Computed values

Task: estimate the r2SCAN meta-GGA result for La<sub>2</sub>Te<sub>2</sub>O<sub>7</sub> [Fd-3m].
Answer: volume 15 Å³ per atom

Task: estimate the r2SCAN meta-GGA result for SrPtSb [P-6m2].
Answer: volume 27 Å³ per atom